We ran rev-vdW-DF2//r2SCAN+rVV10 on SiF$_4$ on an unpassivated Si(100) wafer surface, p(2×2) with buckled dimers (coverage 0.85 per nm², reacted: split into SiF3 (on Si) and F (on Si), 1 Si-F bond opened) (remark: the same calculation in r2SCAN+rVV10 missed its lab check; other products may be lower) and found that its energy change on reactive adsorption of the gas-phase molecule (negative if exothermic) is -1.68 eV.